DFT results

PBEsol gives L12 PdPt<sub>3</sub> a formation energy of 0.0 eV/atom.

PET-OMat-S (machine-learned potential) predicts that Al<sub>3</sub>PAs<sub>2</sub> (Cmc2<sub>1</sub>) has a formation energy of -0.5 eV/atom.

PBE+U gives CsNi<sub>2</sub>P<sub>6</sub>O<sub>18</sub> (C2/m) a formation energy of -2.4 eV/atom.

PW91 gives MnNiO2 (Fd-3m) (remark: not the ground state; doubtful: it includes the strain energy of another functional's geometry) a formation energy of -0.9 eV/atom.

LDA predicts that AsSbSTe<sub>2</sub> (R3m) has a formation energy of -0.2 eV/atom.

PBE gives cubic titanium dioxide (Fm-3m) a formation energy of -2.8 eV/atom. When TiO2 (phase not stated) is measured, the formation enthalpy is -944.7 kJ/mol (298 K).

PET-OMat-S (machine-learned potential) predicts that RhCo6 (Cmcm) has a formation energy of 0.2 eV/atom.

PET-MAD-S 1.6 (machine-learned potential) gives CuInNF (P3m1) a formation energy of -0.6 eV/atom.

LDA gives Fe<sub>2</sub>CoNi<sub>2</sub> (R-3m) (remark: doubtful: it includes the strain energy of another functional's geometry) a formation energy of 0.0 eV/atom.

PET-OMAD-S (machine-learned potential) predicts that BeCd<sub>2</sub>HgSe<sub>4</sub> (Pm) has a formation energy of -0.5 eV/atom.

PBEsol predicts that W<sub>2</sub>NbCN<sub>2</sub> (Pm) has a formation energy of -0.5 eV/atom.

PBEsol predicts that Rb<sub>2</sub>O<sub>6</sub>IBr (Cm) (remark: doubtful) has a formation energy of -0.9 eV/atom.

PBEsol gives TaNbN<sub>2</sub> (Amm2) (Amm2 order with 58% unlike pairs) a formation energy of -1.4 eV/atom.

PET-MAD-S 1.6+D3(BJ) (machine-learned potential) predicts that CuCl (copper(I) chloride) (Pm-3m) has a formation energy of -0.1 eV/atom. As measured, CuCl (F-43m) has a formation enthalpy of -137.2 kJ/mol.

SevenNet-0 (machine-learned potential) predicts that AlB3N2As2 (P3m1) has a formation energy of -0.2 eV/atom.

r2SCAN predicts that Ba3ReH7 (P63/mmc) (remark: doubtful: it includes the strain energy of another functional's geometry) has a formation energy of -0.5 eV/atom.

LDA predicts that Ti2GaAl (Pmm2) has a formation energy of -0.5 eV/atom.

PBEsol gives NiCu<sub>2</sub>Al<sub>6</sub> (P-3m1) a formation energy of -0.3 eV/atom.

PET-OMat-S (machine-learned potential) predicts that RuNi<sub>2</sub>Si<sub>6</sub> (P-3m1) has a formation energy of -0.3 eV/atom.

MACE-MPA-0+D3(BJ) (machine-learned potential) gives 4H-gallium selenide a formation energy of -0.6 eV/atom. Experimentally, GaSe (phase not stated) has a formation enthalpy of -35 kcal/mol (298 K, combustion calorimetry).

PBEsol predicts that Al<sub>4</sub>InN<sub>5</sub> (R-3m) has a formation energy of -1.0 eV/atom.

PBEsol predicts that PtNiSi<sub>2</sub> (Pm) has a formation energy of -0.7 eV/atom.

MACE-MPA-0 (machine-learned potential) gives Si<sub>2</sub>SbAsTe<sub>5</sub> (P3m1) (P3m1 order with 30% unlike pairs) (remark: doubtful: it includes the strain energy of another functional's geometry) a formation energy of 0.0 eV/atom.

PBEsol predicts that GeMoS<sub>4</sub> (Imma) has a formation energy of -0.4 eV/atom.

PET-OMAD-S (machine-learned potential) gives Ta<sub>2</sub>NbCN<sub>2</sub> (P3m1) a formation energy of -1.0 eV/atom.

PET-OMAD-S (machine-learned potential) gives NiAs-type MoN (P63/mmc) (remark: doubtful: it includes the strain energy of another functional's geometry) a formation energy of -0.6 eV/atom. Experiment gives MoN (phase not stated) a formation enthalpy of -70 kJ/mol.

AM05 predicts that Ni3Ag2CuSn2 (Pmm2) (remark: doubtful: it includes the strain energy of another functional's geometry) has a formation energy of 0.0 eV/atom.

PET-OMAD-S (machine-learned potential) gives GaInAs<sub>2</sub> (P3m1) a formation energy of -0.2 eV/atom.

PBE predicts that Ba<sub>3</sub>TaTi<sub>2</sub>O<sub>9</sub> (P4/mmm) has a formation energy of -3.0 eV/atom.

LDA gives Ca<sub>2</sub>HgSb (Fm-3m) a formation energy of -0.9 eV/atom.

LDA predicts that HfWS<sub>5</sub> (I4mm) (remark: doubtful: it includes the strain energy of another functional's geometry) has a formation energy of -0.5 eV/atom.

PBEsol predicts that HfMoN2 (P-6m2) has a formation energy of -1.1 eV/atom.